First-principles data

Compound & Symmetry & System & Functional & Remark & Result \\
\hline
MgZr3Pt2PdAl2 & Amm2 & (010) surface, 6.2 Å film & BEEF-vdW & - & WF 3.96 eV \\
Ca2In2S5 & P-3m1 & - & rVV10 & without LO-TO splitting & highest optical phonon frequency at Γ 392 cm⁻¹ \\